Compound	Symmetry	System	Method	Result
Rh₂BaGeAs	I4mm	+3% isotropic strain within the (001) plane	MACE-MPA-0 (machine-learned potential)	lowest zone-centre optic mode frequency (negative when imaginary) 62.54 cm⁻¹
magnesium hexafluorosilicate	R-3	-	r2SCAN meta-GGA	lowest zone-centre optic mode frequency (negative when imaginary) 108.8 cm⁻¹; average ε∞ 1.891; orientationally averaged refractive index in the long-wavelength limit 1.375; birefringence (ne − no) 0.001
L12 GaFe₃	Pm-3m	-2% isotropic strain within the (001) plane	DFT (PBEsol)	lowest zone-centre optic mode frequency (negative when imaginary) 186.0 cm⁻¹
Ga₂Ca₃Sb₄	C2/c	-	MACE-MPA-0 (machine-learned potential)	lowest zone-centre optic mode frequency (negative when imaginary) 45.49 cm⁻¹